Computed values

PSe2 (space group C2) by r2SCAN+D3(BJ) => volume per atom 26 A^3/atom
Cs1 H2 Na1 Pt1 (space group R3m) by WC => volume per atom 27 A^3/atom